Computed values

Ru2Rh3Co5 (space group P3m1), Fe substituting for Co (site 5 of 5), 5% Fe; GGA-PBEsol; density of states N(E) averaged over approximately EF ± 0.4 eV: 1.193 states/eV per atom; spin polarization around the Fermi energy: -6.80 %; M_tot per cell: 34.56 Bohr magnetons; maximum spin magnetic moment on a single atom: 2.293 Bohr magnetons
(100) ordered Ge0.5Si0.5C surface (space group #40), 5.3 Å thick; GGA-PBEsol; theoretical band-gap energy: 0.28 eV
BaMgAuSiGe (space group #20); PET-MAD-S 1.6 (machine-learned potential); V/N: 22.6 Å3/atom
(110) Ti2FePtSb2 surface (space group #122), 4.3 Å thick; HISS; VBM depth below vacuum: 4.82 eV
TaMo3C4 (space group Pm-3m); PET-MAD-S 1.6 (machine-learned potential) (remark: doubtful: the cell and its end members may not have kept one structure); enthalpy of mixing ΔH_mix from the Fm-3m end members TaC and MoC: 0.410 meV per atom
Fe6Co4PdNi (space group #99), manganese-for-iron substitution (site 6 of 6), x_Mn = 16.7%; HISS (remark: doubtful: the cell isn't fully relaxed); density of states N(E) averaged over approximately EF ± 0.4 eV: 0.193 states/eV per atom; spin polarization around the Fermi energy: 8.61 %; M_tot per cell: 28.21 Bohr magnetons; maximum spin magnetic moment on a single atom: 3.959 Bohr magnetons
Tl2MnSnTe4 (space group #121), magnesium-for-thallium substitution, 1/8 substitution; HSE06 hybrid DFT (remark: not the ground state); theoretical maximum gap around the Fermi energy: 0.493 eV; theoretical gap between the highest occupied and lowest unoccupied levels: 0.493 eV; M_tot per cell: 19 Bohr magnetons; maximum spin magnetic moment on a single atom: 4.635 Bohr magnetons
YCu2Ga2 (space group #139), neutral yttrium-on-gallium antisite, 25-atom cell, μi = μi(pure element); r2SCAN meta-GGA; formation energy E_f: 2.02 eV
MgLa3Pt2AuIn2 (space group Amm2), (110) surface, 8.0 Å film; r2SCAN meta-GGA; mean nearest-neighbor separation: 2.833 Å; film thickness measured between the outermost atomic centers: 7.360 Å; minimum interatomic distance: 2.635 Å
In6P2AsSb3 (space group #6), neutral antimony-on-indium antisite (site 6 of 6), 24 atoms per supercell; HSE06 hybrid DFT; theoretical gap between the highest occupied and lowest unoccupied levels: 0.000 eV
CdZn2S2Te (space group Imm2); HSE06 hybrid DFT (remark: doubtful: it includes the strain energy of another functional's geometry); E_f: -0.76 eV per atom
(110) CoNi2Cu2Al5 surface (space group #99), 6.1 Å thick; GGA-PBEsol; total magnetic moment per atom: 0.03 Bohr magnetons per atom
SrCaSb (space group #139), silicon-for-antimony substitution, 1/10 substitution; r2SCAN meta-GGA; unit-cell edge length a: 4.864 Å; c: 17.30 Å; ⟨dNN⟩ (dopant site, 9-fold coordination): 3.309 Å; volume change per atom: -1.381 %
NbSe5, bromine-for-selenium substitution (next to 1 Nb and 2 Se) in a sheet, 1/30 substitution; r2SCAN-L; E_vac − EF: 4.25 eV
ordered In0.25Ga0.75P (space group #115), neutral phosphorus-on-indium antisite, 32 atoms per supercell; DFT-LDA; theoretical maximum gap around the Fermi energy: 0.289 eV; theoretical gap between the highest occupied and lowest unoccupied levels: 0.127 eV
BaPb2C2O6F2 (space group R-3m); rVV10; E_f: -2.12 eV per atom
MnPd4 (space group I4/m), (001) surface, 7.8 Å film; vdW-DF-C09 (remark: not the ground state; doubtful: it includes the strain energy of another functional's geometry); surface energy: 2.13 J m-2
ZrReS4, bismuth-for-rhenium substitution in a sheet, 1/6 substitution; HLE17; electron affinity χ: 7.23 eV
(010) InGaSe3 surface (space group #9), 11.9 Å thick; GGA-PBEsol; VBM depth below vacuum: 5.76 eV
CuCd2AlS4 (space group #82); GGA-PBEsol; C33: 89.48 GPa; C44: 35.15 GPa; frequency of the highest optical mode at Γ in the computed cell: 431.9 cm⁻¹; Poisson's ratio (Hill): 0.350; polycrystalline longitudinal elastic wave velocity vl: 4.959 km/s; transverse sound velocity vt of the polycrystalline aggregate: 2.383 km/s
D03 Fe3Si, copper-for-silicon substitution, 1/8 substitution; r2SCAN meta-GGA; density of states N(E) averaged over approximately EF ± 0.4 eV: 0.783 states/eV per atom; spin polarization around the Fermi energy: -47.08 %; M_tot per cell: 54.1 Bohr magnetons; maximum spin magnetic moment on a single atom: 2.636 Bohr magnetons
ordered Sr0.75Ca0.25S (space group #123); r2SCAN meta-GGA; V/N: 26.5 Å3/atom
YCuS2 (space group #62); HSE06 hybrid DFT; theoretical band-gap energy: 2.79 eV
ordered Hf1.5Zr0.5CN (space group #160); GGA-PBEsol; theoretical band-gap energy: 0.00 eV